Simulation summary

Task: estimate the HSE06 hybrid DFT result for triclinic Ba4Si2SeS7 [P1].
Answer: computed bandgap energy 3.87 eV

Task: estimate the GGA-PBEsol result for monoclinic Ga4Al4P3As5 [Cm] (with the lattice vectors of In4Al4P3As5).
Answer: computed bandgap energy 0.70 eV

Task: estimate the PBEsol+D3(BJ) result for CsLaSSe [R3m].
Answer: computed bandgap energy 2.05 eV

Q: What does r2SCAN meta-GGA give for rhombohedral MnVF6 [R-3]?
A: The computed bandgap energy is 0.00 eV.